Simulation summary

transition-state theory on rev-vdW-DF2//r²SCAN+rVV10 predicts that the reaction Ru(tmm)(CO)3 → Ru(tmm)(CO)2* + CO* (Ru(tmm)(CO)3 = tricarbonyl(trimethylenemethane)ruthenium) at a full inhibitor layer of butyltrihydroxysilane (bound by Si(nBu)(OH)3 → SiC4H11O3* + ½ H2; 5.6 per nm²) on bare (100) face of TiN (1.78 nm² periodic slab, gas held at 10 Pa) (remark: not checked against measurements; a surface atom is drawn up, over an unknown barrier; from a constrained structure, not a true saddle; its electronic state is in doubt; the final products' energy is unknown; with estimated vibrations) has a log10 of the net rate per site in s⁻¹, ignoring competing reactions (150 °C) of -121.5, a log10 of the net rate per site in s⁻¹, ignoring competing reactions (250 °C) of -98.7 and a log10 of the net rate per site in s⁻¹, ignoring competing reactions (350 °C) of -83.2.

transition-state theory on optB88-vdW//r²SCAN+rVV10 gives the reaction Zr(NMe2)4 → C8H23N4Zr* + H* (by C-H scission; Zr(NMe2)4 = tetrakis(dimethylamido)zirconium) at a full inhibitor layer of acetic acid (bound by AcOH → C2H3O2* + ½ H2; 6.7 per nm²), less one molecule per cell, on bare Cu(111) surface (1.48 nm² periodic slab, gas held at 10 Pa) (remark: not checked against measurements; an unconfirmed saddle; assumes that the H is carried off; the inhibitors move aside, over an unknown barrier; with estimated vibrations) a log10 of the net rate per site in s⁻¹, ignoring competing reactions (150 °C) of 2.8, a log10 of the net rate per site in s⁻¹, ignoring competing reactions (250 °C) of 1.4 and a log10 of the net rate per site in s⁻¹, ignoring competing reactions (350 °C) of 0.5.

transition-state theory on rev-vdW-DF2//r²SCAN+rVV10 gives the reaction HfCp(NMe2)3 → Hf(C5H5)(NMe2)2* + NMe2* (HfCp(NMe2)3 = (cyclopentadienyl)tris(dimethylamido)hafnium) at a full inhibitor layer of CF3COOH (bound by CF3COOH → C2O2F3* + ½ H2; 6.3 per nm²) on bare Ru(0001) surface (1.57 nm² periodic slab, gas held at 10 Pa) (remark: not checked against measurements; a surface atom is drawn up, over an unknown barrier; from a constrained structure, not a true saddle; its electronic state is in doubt; the adsorbed precursor is ionized, so this holds only at about one per cell; the final products' energy is unknown; the top may be a constrained point on the way into the layer; with estimated vibrations) a log10 of the net rate per site in s⁻¹, ignoring competing reactions (150 °C) of -76.8, a log10 of the net rate per site in s⁻¹, ignoring competing reactions (250 °C) of -63.4 and a log10 of the net rate per site in s⁻¹, ignoring competing reactions (350 °C) of -54.3.

transition-state theory on optB88-vdW//r²SCAN+rVV10 gives the reaction MoO2Cl2 → MoO2Cl* + Cl* at a full inhibitor layer of benzenethiol (bound by PhSH → C6H5* + S* + ½ H2; 2.0 per nm²) on bare Mo(110) surface (1.54 nm² periodic slab, gas held at 10 Pa) (remark: not checked against measurements; an upper limit; other bonds change too; with estimated vibrations) a log10 of the net rate per site in s⁻¹, ignoring competing reactions (250 °C) of 4.2, a log10 of the net rate per site in s⁻¹, ignoring competing reactions (400 °C) of 4.2 and a log10 of the net rate per site in s⁻¹, ignoring competing reactions (550 °C) of 4.1.

transition-state theory on r²SCAN+rVV10 predicts that the reaction O-H* + MoCl5 → O-MoCl4* + HCl at a full inhibitor layer of methanethiol (bound by MeSH + OH* → CH3S* + H2O; 4.5 per nm²) on a-Al$_2$O$_3$ (7.2 OH/nm²) (1.11 nm² periodic slab, gas held at 10 Pa) (remark: not checked against measurements; one patch of a glass that a learned potential made; the slab has a lower form; with estimated vibrations) has a log10 of the net rate per site in s⁻¹, ignoring competing reactions (250 °C) of -8.9, a log10 of the net rate per site in s⁻¹, ignoring competing reactions (400 °C) of -7.4 and a log10 of the net rate per site in s⁻¹, ignoring competing reactions (550 °C) of -6.5.

transition-state theory on r²SCAN+rVV10 predicts that the reaction [C2H3O2]* + Ru(cymene)(chd) → [C2H3O2]Ru(cymene)* + chd (Ru(cymene)(chd) = (1,3-cyclohexadiene)(p-cymene)ruthenium) at a full inhibitor layer of acetic acid (bound by AcOH + OH* → C2H3O2* + H2O; 3.4 per nm²) on amorphous SiO2 with 4.1 OH per nm² (1.45 nm² cell, gas at 10 Pa) (remark: not checked against measurements; from a constrained structure, not a true saddle; one patch of a glass that a learned potential made; the products lie above the transition state; the slab has a lower form; with estimated vibrations) has a log10 of the net rate per site in s⁻¹, ignoring competing reactions (150 °C) of -33.5, a log10 of the net rate per site in s⁻¹, ignoring competing reactions (250 °C) of -27.1 and a log10 of the net rate per site in s⁻¹, ignoring competing reactions (350 °C) of -22.8.

transition-state theory on r²SCAN+rVV10 predicts that the reaction MoO2Cl2 → MoO2Cl* + Cl* at a full inhibitor layer of (dimethylamino)trimethylsilane (bound by SiMe3(NMe2) + H* → SiC3H9* + C2H7N; 2.5 per nm²), less one molecule per cell, on a-HfO$_2$ (6.7 OH/nm²) (1.19 nm² periodic slab, gas held at 10 Pa) (remark: not checked against measurements; from a constrained structure, not a true saddle; one patch of a glass that a learned potential made; the product can fall back, so it assumes a further step that takes 1 s; with estimated vibrations) has a log10 of the net rate per site in s⁻¹, ignoring competing reactions (250 °C) of 2.0, a log10 of the net rate per site in s⁻¹, ignoring competing reactions (400 °C) of -0.8 and a log10 of the net rate per site in s⁻¹, ignoring competing reactions (550 °C) of -3.1.

transition-state theory on HSE06-D3(BJ)//r²SCAN+rVV10 predicts that the reaction O-H* + HfCpCl3 → O-HfCl3* + CpH (HfCpCl3 = trichloro(cyclopentadienyl)hafnium) on hydroxylated m-ZrO$_2$($\bar{1}$11) with 4.5 bridging OH/nm² (1.33 nm² periodic slab, gas held at 10 Pa) (remark: r2SCAN+rVV10 missed its lab check on sticking probabilities; a higher saddle may lie on the way; includes a rearrangement of the surface) has a log10 of the net rate per site in s⁻¹, ignoring competing reactions (150 °C) of 1.7, a log10 of the net rate per site in s⁻¹, ignoring competing reactions (250 °C) of 3.7, a log10 of the net rate per site in s⁻¹, ignoring competing reactions (350 °C) of 4.0 and a log10 of the net rate per site in s⁻¹, ignoring competing reactions (450 °C) of 4.0.

transition-state theory on optB88-vdW//r²SCAN+rVV10 gives the reaction O-H* + Ru(tmm)(CO)3 → O-Ru(CO)3(tmm·H)* (Ru(tmm)(CO)3 = tricarbonyl(trimethylenemethane)ruthenium) at a full inhibitor layer of trimethoxy(propyl)silane (bound by Si(nPr)(OMe)3 + H* → SiC5H13O2* + CH4O; 1.6 per nm²), less one molecule per cell, on amorphous Ta2O5 with 4.7 OH per nm² (1.27 nm² cell, gas at 10 Pa) (remark: not checked against measurements; one patch of a glass that a learned potential made; the product can fall back, so it assumes a further step that takes 1 s; the slab has a lower form; with estimated vibrations) a log10 of the net rate per site in s⁻¹, ignoring competing reactions (150 °C) of -3.8, a log10 of the net rate per site in s⁻¹, ignoring competing reactions (250 °C) of -4.3 and a log10 of the net rate per site in s⁻¹, ignoring competing reactions (350 °C) of -5.9.

transition-state theory on r²SCAN+rVV10 predicts that the reaction HfCp(NMe2)3 → C11H22HfN3* + H* (by C-H scission; HfCp(NMe2)3 = (cyclopentadienyl)tris(dimethylamido)hafnium) at a full inhibitor layer of butanethiol (bound by BuSH → C4H9* + S* + ½ H2; 2.7 per nm²) on bare W(110) (1.48 nm² cell, gas at 10 Pa) (remark: not checked against measurements; an unconfirmed saddle; assumes that the H is carried off; the inhibitors move aside, over an unknown barrier; with estimated vibrations) has a log10 of the net rate per site in s⁻¹, ignoring competing reactions (150 °C) of -13.4, a log10 of the net rate per site in s⁻¹, ignoring competing reactions (250 °C) of -12.2 and a log10 of the net rate per site in s⁻¹, ignoring competing reactions (350 °C) of -11.4.

transition-state theory on HSE06-D3(BJ)//r²SCAN+rVV10 predicts that the reaction [C5H7O2]* + WCl5 → Cl* + [C5H7O2]WCl4 at a full inhibitor layer of acetylacetone (enol) (bound by Hacac + NH2* → C5H7O2* + NH3; 3.4 per nm²), less one molecule per cell, on amorphous Si$_3$N$_4$ with surface densities of 4.3 NH$_2$ and 4.3 NH per nm² (1.16 nm² periodic slab, gas held at 10 Pa) (remark: not checked against measurements; its edge-sharing tetrahedra may be unusually reactive; one patch of a glass that a learned potential made; the slab has a lower form; with estimated vibrations) has a log10 of the net rate per site in s⁻¹, ignoring competing reactions (250 °C) of -22.5, a log10 of the net rate per site in s⁻¹, ignoring competing reactions (400 °C) of -17.1 and a log10 of the net rate per site in s⁻¹, ignoring competing reactions (550 °C) of -14.3.

transition-state theory on rev-vdW-DF2//r²SCAN+rVV10 predicts that the reaction BuSH → SBu* + H* (by S-H scission; BuSH = butanethiol) on a-TiO$_2$ (4.1 OH/nm²) (1.46 nm² periodic slab, gas held at 10 Pa) (remark: this method missed its lab check on sticking probabilities; one patch of a glass that a learned potential made; the product can fall back, so it assumes a further step that takes 1 s; the product is barely a minimum; with estimated vibrations) has a log10 of the net rate per site in s⁻¹, ignoring competing reactions (150 °C) of -7.7, a log10 of the net rate per site in s⁻¹, ignoring competing reactions (250 °C) of -9.0, a log10 of the net rate per site in s⁻¹, ignoring competing reactions (350 °C) of -9.9 and a log10 of the net rate per site in s⁻¹, ignoring competing reactions (450 °C) of -10.6.

transition-state theory on rev-vdW-DF2//r²SCAN+rVV10 predicts that the reaction O-H* + HfCp(NMe2)3 → O-Hf(C5H5)(NMe2)2* + HNMe2 (HfCp(NMe2)3 = (cyclopentadienyl)tris(dimethylamido)hafnium) on amorphous MoO$_3$ with 4.1 × 10¹⁴ OH/cm² (model of Mo native oxide) (1.46 nm² periodic slab, gas held at 10 Pa) (remark: this method missed its lab check on sticking probabilities; an electron probably moves on adsorption; an upper limit; no saddle was found; one patch of a glass that a learned potential made) has a log10 of the net rate per site in s⁻¹, ignoring competing reactions (150 °C) of 4.1, a log10 of the net rate per site in s⁻¹, ignoring competing reactions (250 °C) of 4.1, a log10 of the net rate per site in s⁻¹, ignoring competing reactions (350 °C) of 4.0 and a log10 of the net rate per site in s⁻¹, ignoring competing reactions (450 °C) of 4.0.

transition-state theory on rev-vdW-DF2//r²SCAN+rVV10 predicts that the reaction Ru(tmm)(CO)3 → Ru(tmm)(CO)2* + CO* (Ru(tmm)(CO)3 = tricarbonyl(trimethylenemethane)ruthenium) at a full inhibitor layer of pyridine (bound by pyridine → C5H4N* + H*; 3.8 per nm²) on pristine C54-TiSi$_2$(001) (1.57 nm² periodic slab, gas held at 10 Pa) (remark: not checked against measurements; from a constrained structure, not a true saddle; the slab has a lower form; the top may be a constrained point on the way into the layer; with estimated vibrations) has a log10 of the net rate per site in s⁻¹, ignoring competing reactions (150 °C) of -25.9, a log10 of the net rate per site in s⁻¹, ignoring competing reactions (250 °C) of -21.4 and a log10 of the net rate per site in s⁻¹, ignoring competing reactions (350 °C) of -18.3.

transition-state theory on r²SCAN+rVV10 gives the reaction HfCpCl3 → HfCl3* + C5H5* (HfCpCl3 = trichloro(cyclopentadienyl)hafnium) on bare Pt(111) surface (1.07 nm² periodic slab, gas held at 10 Pa) (remark: this method missed its lab check on sticking probabilities; a lower path may exist; its electronic state is in doubt; the saddle covers only part of the step; with estimated vibrations) a log10 of the net rate per site in s⁻¹, ignoring competing reactions (150 °C) of 4.1, a log10 of the net rate per site in s⁻¹, ignoring competing reactions (250 °C) of 4.1, a log10 of the net rate per site in s⁻¹, ignoring competing reactions (350 °C) of 4.1 and a log10 of the net rate per site in s⁻¹, ignoring competing reactions (450 °C) of 4.0.

transition-state theory on ωB97M-V//r²SCAN+rVV10 gives the reaction O-H* + SiMe3(NMe2) → O-SiMe3* + HNMe2 (SiMe3(NMe2) = (dimethylamino)trimethylsilane) on amorphous Si$_2$N$_2$O (1.7 NH$_2$/nm², 3.4 OH/nm², 3.4 NH/nm²) (1.18 nm² periodic slab, gas held at 10 Pa) (remark: r2SCAN+rVV10 missed its lab check on sticking probabilities; its edge-sharing tetrahedra may be unusually reactive; one patch of a glass that a learned potential made; the slab has a lower form) a log10 of the net rate per site in s⁻¹, ignoring competing reactions (150 °C) of -0.5, a log10 of the net rate per site in s⁻¹, ignoring competing reactions (250 °C) of -0.9, a log10 of the net rate per site in s⁻¹, ignoring competing reactions (350 °C) of -1.2 and a log10 of the net rate per site in s⁻¹, ignoring competing reactions (450 °C) of -1.4.

transition-state theory on HSE06-D3(BJ)//r²SCAN+rVV10 predicts that the reaction Ru(dmbd)(CO)3 → Ru(dmbd)(CO)2* + CO (Ru(dmbd)(CO)3 = tricarbonyl(2,3-dimethylbutadiene)ruthenium) on Si(100)-(2×1):Cl with one Cl per dimer atom (1.18 nm² periodic slab, gas held at 10 Pa) (remark: r2SCAN+rVV10 missed its lab check on sticking probabilities; the saddle may be that of another motion) has a log10 of the net rate per site in s⁻¹, ignoring competing reactions (150 °C) of -15.3, a log10 of the net rate per site in s⁻¹, ignoring competing reactions (250 °C) of -12.4, a log10 of the net rate per site in s⁻¹, ignoring competing reactions (350 °C) of -10.3 and a log10 of the net rate per site in s⁻¹, ignoring competing reactions (450 °C) of -8.8.

transition-state theory on r²SCAN+rVV10 gives the reaction O-H* + Ru(acac)2(CO)2 → O-Ru(acac)(CO)2* + Hacac (Ru(acac)2(CO)2 = bis(acetylacetonato)dicarbonylruthenium) on amorphous WO$_3$ slab with a surface OH density of 4.1 per nm², modeling the native oxide on tungsten (1.46 nm² periodic slab, gas held at 10 Pa) (remark: this method missed its lab check on sticking probabilities; a higher saddle may lie on the way; one patch of a glass that a learned potential made; the saddle covers only part of the step) a log10 of the net rate per site in s⁻¹, ignoring competing reactions (150 °C) of 0.2, a log10 of the net rate per site in s⁻¹, ignoring competing reactions (250 °C) of -0.5, a log10 of the net rate per site in s⁻¹, ignoring competing reactions (350 °C) of -0.9 and a log10 of the net rate per site in s⁻¹, ignoring competing reactions (450 °C) of -1.1.